| Crystal | System | Theory | Remark | Baseline mean ICOHP per surviving O–Al back bond, prior to modification, surface O that goes on to bond 1 added H [eV] | ⟨ICOHP⟩ of intact O–Al backbonds, after modification, surface O with 1 added H [eV] |
|---|---|---|---|---|---|
| initially bare α-Al2O3(1-102), after adsorbing 8.2 HBr per nm² | 1.22 nm² cell | r2SCAN+rVV10 | a rebuilt layer, which a real surface needn't reach; from a provisional projection | -5.21 | -4.11 |